Simulation summary

HSE06 on r²SCAN geometries predicts that an O atom (bonded to 3 In and 1 Zn; 2.71 Å from the defect) at an O vacancy holding one H (charge +1; as H on metal; the missing O was bonded to 2 In and 1 Zn; nearest metals In at 1.7 Å, In at 2.4 Å, Ga at 3.1 Å, Zn at 3.3 Å and In at 3.6 Å) in low-density non-crystalline InGaZnO4 (mass density 4.75 g/cm³) (remark: such values missed their lab check; a learned potential made the glass) has a quadrupole coupling C_Q of ¹⁷O of -2.20 MHz.